* the reaction cyclo[C(CH)CCCHCH(O)]* → cyclo[C(CH)CCCCH(O)]* + H* on Ir(100): r2SCAN+rVV10//rev-vdW-DF2 (remark: the same calculation in rev-vdW-DF2 missed its lab check) activation barrier relative to the adsorbed reactant 0.93 eV
* elementary step Al(CH3)3* → Al(CH3)2* + CH3* on RuAl(110) with mixed Al/Ru termination: r2SCAN+rVV10//rev-vdW-DF2 (remark: the same calculation in rev-vdW-DF2 missed its lab check; the slab's lower magnetic state isn't used; further bonds break past the saddle) activation barrier relative to the adsorbed reactant 0.11 eV, TS energy vs. gas-phase reactant -2.05 eV
* the reaction Pt(CH3)2(CO)2* → Pt(CH3)(CO)2* + CH3* on Si-terminated PtSi(011) (axes b < a < c) precovered with 15.8 Si per nm², 1.58 nm² cell: RPBE//rev-vdW-DF2 (remark: the surface itself rearranges; the barrier may be too high, as the path starts above the reactants' lowest state; the search may have missed a lower arrangement of the layer) activation barrier relative to the adsorbed reactant 0.81 eV
* dissociation of adsorbed Al(N(CH3)2)2Cl into adsorbed Al(N(CH3)2)2 and Cl on Al-terminated NiAl(100): optB88-vdW//rev-vdW-DF2 (remark: the same calculation in rev-vdW-DF2 missed its lab check) activation barrier relative to the adsorbed reactant 0.75 eV, TS energy vs. gas-phase reactant -2.93 eV
* hydrogen loss from adsorbed Si3H8 (Si3H8* → SiH3SiHSiH3* + H*) on the Si-terminated C54-TiSi2(111) slab carrying 4.4 preadsorbed CH3CH(CH3)O/nm², supercell area of 1.36 nm²: r2SCAN+rVV10//rev-vdW-DF2 (remark: the same calculation in rev-vdW-DF2 missed its lab check on clean surfaces' barriers; the surface itself rearranges; the layer rearranges into a lower form than its reference; an adsorbed state may be short-lived; it may split as it lands; the layer has a lower arrangement that the search missed; counts from the reactant's rearranged layer; the top may be too high, as its layer is in a higher form than the reactant's; the search may have missed a lower arrangement of the layer) activation barrier relative to the adsorbed reactant 1.82 eV
* elementary step SiCl2N(C(CH3)(NCH(CH3)2))(CH(CH3)2)(ads) → SiClN(C(CH3)(NCH(CH3)2))(CH(CH3)2)(ads) + Cl(ads) on NiSi(010) with Ni/Si termination, indexed with axes b < a < c: r2SCAN+rVV10//rev-vdW-DF2 (remark: the same calculation in rev-vdW-DF2 missed its lab check) activation barrier relative to the adsorbed reactant 0.22 eV
* the reaction Hf(MeCp)2(CH3)* → Hf(MeCp)(CH3)* + (MeCp)* on Si-terminated HfSi(210) (axes b < c < a): r2SCAN+rVV10//rev-vdW-DF2 (remark: the same calculation in rev-vdW-DF2 missed its lab check) activation barrier relative to the adsorbed reactant 0.37 eV
* elementary step AlH3(N(CH3)3)(ads) → AlH3(ads) + N(CH3)3(ads) on Mo(110) bearing an O precoverage of 10.7 nm⁻², supercell area of 1.12 nm²: optB88-vdW//rev-vdW-DF2 (remark: the same calculation in rev-vdW-DF2 missed its lab check on clean surfaces' barriers; the layer rearranges into a higher form than its reference, and a lower one may exist; an adsorbed state may be short-lived; it may split as it lands; the layer has a lower arrangement that the search missed; only an estimate, as no saddle converged; further bonds break past the saddle) activation barrier relative to the adsorbed reactant 1.17 eV
* cyclo[CCHCHCHCH]* → cyclo[CCCHCHCH]* + H* on the Al-terminated (10-11) surface of Ni2Al3: rev-vdW-DF2 (remark: this method missed its lab check; the barrier may be far too high, as the path may not begin at the reactant's lowest pose) activation barrier relative to the adsorbed reactant 1.36 eV
* CHCCHCCHO(a) → CHCCHCCH(a) + O(a) on the Rh(100) facet: optB88-vdW//rev-vdW-DF2 (remark: the same calculation in rev-vdW-DF2 missed its lab check) activation barrier relative to the adsorbed reactant 1.09 eV
* surface reaction SiH3CH3_ad → SiH2CH3_ad + H_ad on Si-terminated TaSi2(10-12) in the presence of 7.9 coadsorbed Br per nm², supercell area of 1.53 nm²: r2SCAN+rVV10//rev-vdW-DF2 (remark: the same calculation in rev-vdW-DF2 missed its lab check on clean surfaces' barriers; the surface itself rearranges; an adsorbed state may be short-lived; the layer has a lower arrangement that the search missed; the layer rearranges into a higher form than its reference, and a lower one may exist; may include a further rebuilding of the surface; only an estimate, as no saddle converged) activation barrier relative to the adsorbed reactant 1.23 eV
* the reaction CHOH* → HCO* + H* on Hf/N-terminated HfN(100): r2SCAN+rVV10//rev-vdW-DF2 (remark: the same calculation in rev-vdW-DF2 missed its lab check) activation barrier relative to the adsorbed reactant 0.61 eV